Simulation summary

unsupported (100) nanosheet comprising 6 cationic layers of m-ZrO₂ (P21/c), after adsorption of 3 H₂O per 28 Å² on each of the two surfaces / LDA on r2SCAN+rVV10 geometries (remark: not checked against measurements) / ΔE vs. bulk m-phase (P21/c) and free H₂O at 0 K: -268.2 meV per cation
free-standing (110) slab of tetragonal (P42/nmc) Hf₀.₅Zr₀.₅O₂ with 6 cation layers, Miller indices referred to a 3.6 × 3.6 × 5.2 Å cell, alternating Hf and Zr planes, 1 H₂O adsorbed per 26 Å² cell on each surface / r2SCAN on r2SCAN+rVV10 geometries (remark: not checked against measurements; it may have no barrier to the lower form; only metastable) / ΔE vs. bulk m-phase (P21/c) and free H₂O at 0 K: 319.8 meV per cation